Computed values

* Al4Ac [P-6m2]: r2SCAN, from the Fermi surface mean plasma energy ħω_p 4.86 eV
* ScNiAl [Pnma]: r2SCAN, from the Fermi surface mean plasma energy ħω_p 3.51 eV
* B2 ZrCo [Pm-3m]: r2SCAN, from the Fermi surface mean plasma energy ħω_p 5.11 eV
* AlCo [Imma]: r2SCAN, from the Fermi surface mean plasma energy ħω_p 5.62 eV
* Al3Th [P6_3/mmc]: r2SCAN, from the Fermi surface mean plasma energy ħω_p 4.58 eV
* ordered HfGa0.5Al0.5 [Amm2]: r2SCAN, from the Fermi surface mean plasma energy ħω_p 5.12 eV
* Al3IrTa2 [Cmcm]: r2SCAN, from the Fermi surface mean plasma energy ħω_p 2.09 eV
* B2 AlOs: r2SCAN, from the Fermi surface mean plasma energy ħω_p 8.60 eV
* Ir2W [Pbcm]: r2SCAN, from the Fermi surface mean plasma energy ħω_p 3.13 eV
* HfCo2Si2 [I4/mmm]: r2SCAN, from the Fermi surface mean plasma energy ħω_p 4.50 eV
* HfTmN2 [R-3m]: r2SCAN, from the Fermi surface mean plasma energy ħω_p 6.54 eV
* η2-CuAl [C2/m]: r2SCAN, from the Fermi surface mean plasma energy ħω_p 6.71 eV
* Al2FeRe2Ti [C2/m]: r2SCAN, from the Fermi surface mean plasma energy ħω_p 2.92 eV
* C15 Co2Hf [Fd-3m]: r2SCAN, from the Fermi surface mean plasma energy ħω_p 3.25 eV
* Ir2Mo [Pnma]: r2SCAN, from the Fermi surface mean plasma energy ħω_p 3.80 eV
* Cu2LaSi [P6_3/mmc]: r2SCAN, from the Fermi surface mean plasma energy ħω_p 4.18 eV
* Cu2SrSi [Cmcm]: r2SCAN, from the Fermi surface mean plasma energy ħω_p 5.05 eV